Computed values

With r2SCAN, we obtain for an O atom (of a hydroxyl; neighbours Zn at 1.93 Å (which has 4 O), Ga at 1.96 Å (5 O); H at 0.981 Å; 0.98 Å from the defect) at interstitial H (charge -1; as a hydroxyl; nearest metals Ga at 2.4 Å, Zn at 2.5 Å, Zn at 2.5 Å, Zn at 2.9 Å and Ga at 3.1 Å) in InGaZnO4 in a low-density amorphous state at 5.53 g/cm³ (remark: not checked against measurements; a learned potential made the glass; it may ionize in a larger cell; metals trap two of the electrons, and in HSE06 such forms are almost never as stable as charge +1; includes a lasting rearrangement of the glass; without the cell's charged background, about 0.2 eV higher per unit of positive charge; with the core hole its sign may differ) an initial-state O 1s binding-energy shift (relative to its element's mean in the defect-free film) of 0.14 eV and an initial-state O 1s binding-energy shift (relative to the same atom without the defect) of 0.28 eV.